Computed values

We ran transition-state theory on rev-vdW-DF2//r²SCAN+rVV10 on the reaction Hf(NMe2)4 → C8H23HfN4* + H* (by C-H scission; Hf(NMe2)4 = tetrakis(dimethylamido)hafnium) at a full inhibitor layer of acetic acid (bound by AcOH + OH* → C2H3O2* + H2O; 3.8 per nm²) on disordered RuO₂ layer on Ru(0001), with 3.8 OH per nm² (a model of ruthenium's native oxide) (1.57 nm² supercell, gas pressure 10 Pa) (remark: not checked against measurements; its electronic state is in doubt; one patch of a glass that a learned potential made; with estimated vibrations) and found that its log10 of the first-order rate constant for reaction of the adsorbed species, in s⁻¹, at 250 °C is 1.0.

When gaseous Zn(OMe)⁺ (singlet, cation of: methoxozinc) is calculated with ωB97X-D3(BJ) (remark: the ion is at best metastable), the stockholder (Hirshfeld) charge on Zn is 1.06 e and the Hirshfeld charge on the methoxy ligand is -0.06 e.

When Al(CH₃)₂I* → Al(CH₃)I* + CH₃* on Cu(111) is calculated with optB88-vdW//rev-vdW-DF2 (remark: the same calculation in rev-vdW-DF2 missed its lab check), the activation energy from the adsorbed reactant is 0.73 eV and the apparent activation barrier, referenced to the gas-phase reactant is -0.94 eV.

When the reaction MoF6 → MoF5* + F* at a full inhibitor layer of bis(dimethylamino)dimethylsilane (bound by SiMe2(NMe2)2 → SiC4H12N* + C2H6N*; 1.3 per nm²), less one molecule per cell, on clean W(110) (1.48 nm² supercell) is calculated with r²SCAN+rVV10 (remark: not checked against measurements; from a constrained structure, not a true saddle), the ETS relative to the separated reactants is -4.45 eV and the ΔE‡ shift of the TS level by the inhibitor (inhibited − uninhibited, best site on each) is -1.21 eV.

We ran PBEsol on calcium- and silicon-codoped wurtzite AlN, with 16.7% and 16.7% of cation sites occupied, respectively ((0001) film, -1% epitaxial strain, one Al₃₂Ca₈Si₈N₄₈ SQS supercell) (remark: the same calculation in r2SCAN+rVV10 missed its lab check) and found that its optical dielectric constant normal to the c-axis is 4.88 and its high-frequency dielectric constant parallel to the c axis is 5.05.

When the etch step (*Si)2GeCl2 + HCl(g) → (*Si)GeCl3 + *SiH (HCl breaking the Ge-Si back bond; once the site has reacted with 1 Cl2) on 2×1-reconstructed Si₀.₅Ge₀.₅(100) surface, one Cl per dimer atom (one Ge at the site coordinated before the step to Cl at 2.14 and 2.24 Å and Si at 2.37 and 2.46 Å, 1.22 nm² simulation cell) is calculated with transition-state theory on HSE06-D3(BJ)//r²SCAN+rVV10 (remark: r2SCAN+rVV10 missed its lab check on barriers; includes the strain of a crowded layer; one random arrangement of the alloy), the log10 of the rate of passing over the activation barrier in s⁻¹ per available site, gas reactant at 1 Torr, 25 °C is -19.4, the log10 of the rate of passing over the activation barrier in s⁻¹ per available site, gas reactant at 1 Torr, 250 °C is -9.6, the log10 of the rate of passing over the activation barrier in s⁻¹ per available site, gas reactant at 1 Torr, 600 °C is -4.3, the base-10 logarithm of the forward rate constant in s⁻¹ at 25 °C, with the adsorbed state as the initial state is -13.6 and the base-10 logarithm of the forward rate constant in s⁻¹ at 250 °C, with the adsorbed state as the initial state is -2.7.

When gaseous Mo(SiH3O)(OH)Cl2 is calculated with ωB97M-V//ωB97X-D3(BJ) (remark: the singlet is spin-contaminated, so the true gap may be twice this), the ΔEST (singlet minus triplet) is 34.5 kJ/mol.

We ran PBEsol on HSE06 geometries on Mn on In's site in bixbyite In2O3 (space group Ia-3) (charge 0, spin 2, on the In site with 6 O at a mean 2.19 Å, about C2 symmetry, nucleus: In with 6 O at 2.10 to 2.23 Å, 3.87 Å from the atom with the most spin, mean of 2 alike) (remark: the sign means little, as η is near 1) and found that its NQCC of ¹¹⁵In is 125 MHz.

When an H atom (of a hydroxyl; nearest O at 0.976 and 2.19 Å; its O has Ga at 1.95 Å (which has 4 O), Ga at 1.95 Å (5 O)) at interstitial H (charge -1; as a hydroxyl; nearest metals Ga at 2.4 Å, Ga at 2.5 Å, Zn at 2.8 Å, Ga at 2.9 Å and Ga at 3.1 Å) in amorphous-phase InGaZnO₄ is calculated with LAK on r²SCAN geometries (remark: such values missed their lab check, which had only other elements; a learned potential made the glass; metals trap two of the electrons, and in HSE06 such forms are almost never as stable as charge +1), the ²H C_Q is 0.266 MHz and the η (EFG) is 0.09.

When the reaction [C5H4N]* + MoO2Cl2 → Cl* + [C5H4N]MoO2Cl* at a full inhibitor layer of pyridine (bound by pyridine → C5H4N* + ½ H2; 4.5 per nm²), less one molecule per cell, on bare (100) face of TiN (1.78 nm² supercell, gas pressure 10 Pa) is calculated with transition-state theory on rev-vdW-DF2//r²SCAN+rVV10 (remark: not checked against measurements; from a constrained structure, not a true saddle; the adsorbed precursor is ionized, so this holds only at about one per cell; the top may be a constrained point on the way into the layer; with estimated vibrations), the log10 of the first-order rate constant for reaction of the adsorbed species, in s⁻¹, at 400 °C is 4.6.

When an O atom (bonded to 3 In and 1 Zn; 2.53 Å from the defect) at interstitial H (charge -1; as a hydroxyl; nearest metals In at 2.2 Å, Zn at 2.4 Å, Zn at 2.5 Å, In at 2.5 Å and In at 2.9 Å) in In-Ga-Zn oxide (amorphous, 5:1:6 metal atomic ratio) is calculated with HSE06 on r²SCAN geometries (remark: such values missed their lab check; a learned potential made the glass; metals trap two of the electrons, and in HSE06 such forms are almost never as stable as charge +1; includes a lasting rearrangement of the glass), the ¹⁷O QCC (C_Q) is 2.68 MHz.

We ran r²SCAN ΔSCF on HSE06 geometries on an O atom (bonded to 3 Al at 1.76 to 1.90 Å; 4.1 Å from the defect's centre; 2.8 Å into the amorphous Al2O3 from the interface) at an O vacancy (charge 0; 5.8 Å into the amorphous Al2O3 from the interface) in a stack of cation-terminated In₀.₅Ga₀.₅As(001)/Al₂O₃ heterostructure (remark: atoms' shifts narrowly missed their lab check; one small model of the interface; the alloy is an ordered stand-in) and found that its ΔBE (O 1s, same atom, with defect minus without) is 0.05 eV.

When HfPtAl (space group P6̄2c, #190) (r²SCAN geometry) is calculated with r2SCAN, the G/A (ballistic) across (0001) is 0.387 ×10¹⁵ S/m², the G/A (ballistic) across (101̄0) is 0.174 ×10¹⁵ S/m², the G/A (ballistic) across (112̄0) is 0.178 ×10¹⁵ S/m² and the G/A (ballistic) across (101̄1) is 0.295 ×10¹⁵ S/m².

We ran r²SCAN+rVV10 on the band of the bend of SiH bonded to three Si (2 modes per cell) at the reacting site after the step H2O(g) → OH* + H* (at the two atoms of one dimer (bare Si and bare Si)) on clean (2 × 1) Si(001) surface (cell area 2.4 nm²) (remark: the product may have lower forms) and found that its intensity-weighted average harmonic wavenumber is 617 1/cm and its ω_harm (D in place of H) is 456 1/cm.

We ran ωB97M-V/SMD//B3LYP-D4 on the wet-etch step in which liquid water breaks the Si-C bond of Si(OH)₃-CH₂SiH₃ (cluster model for SiC or SiCO) (microsolvated by 4 additional waters, in pure water, associative channel) (remark: this method missed its lab check; the change with temperature is unreliable) and found that its Gibbs energy of activation at 80 °C taken as the largest increase from the reactants or any preceding minimum is 193.5 kJ/mol, its log10 k (Eyring, per bond, k in s⁻¹, 80 °C, pure water) is -15.7, its Gibbs energy of activation at 160 °C taken as the largest increase from the reactants or any preceding minimum is 210.8 kJ/mol and its log10 k (Eyring, per bond, k in s⁻¹, 160 °C, pure water) is -12.5.

We ran HSE06 on a B dopant on a Si site in 4H-SiC (space group P6₃mc, #186) (Si(h) site, total magnetization 1 μ_B (q = 0) and 0 μ_B (q = -1)) (remark: the carrier changes its orbital on the way; from an extrapolated curve; such barriers missed their lab check, and real ones can be far lower) and found that its classical barrier for hole capture at charge state -1 (configuration-coordinate diagram) is 0.05 eV.